We ran PBE+D3(BJ) on a neutral O vacancy (site 3 of 3) in θ-Al2O3 [C2/m] (30-atom cell, O-rich) (remark: doubtful: it includes the strain energy of another functional's geometry) and found that its E_form is 6.83 eV.

When a sheet of BiAsSeTe2 is calculated with r2SCAN meta-GGA (remark: doubtful), the IP is 5.75 eV.

When the (110) face of Ni2PdPt [Pmmm, orthorhombic] (6.5 Å film) is calculated with DFT (PBE), the average nearest-neighbor distance ⟨d_NN⟩ is 2.590 Å, the slab thickness between the outermost nuclei is 4.402 Å and the minimum interatomic distance is 2.566 Å.

When the (0001) face of hexagonal close-packed Zn (7.0 Å film) is calculated with DFT (PBEsol), the work function Φ is 4.35 eV. Experimentally, the (0001) surface of Zn (P63/mmc) has a work function of 4.26 eV ((0001) face, photoelectric).

We ran DFT (PBEsol) on the (110) face of β-cristobalite SiO2 [I-42d, tetragonal] (7.1 Å film) and found that its surface energy is 2.03 J/m². As measured, SiO2 (amorphous) has a mean surface energy of 0.27 J/m² (surface enthalpy).

When AlScO3 [R3c, rhombohedral] is calculated with PBE0 (remark: doubtful: it includes the strain energy of another functional's geometry), the ΔE_mix vs. R-3c Sc2O3 and R-3c Al2O3 is 36.30 meV per atom.

When the (100) surface of Na5Cl3Br2 [C2/m] (9.1 Å film) is calculated with BLYP (remark: doubtful: it includes the strain energy of another functional's geometry), the surface energy is 0.15 J/m².

When Cl substituting for Se (site 3 of 3) in TiSSe [P3m1] (1 in 12) is calculated with optB88-vdW (remark: doubtful: it includes the strain energy of another functional's geometry), the ΔE_sub is -1.19 eV.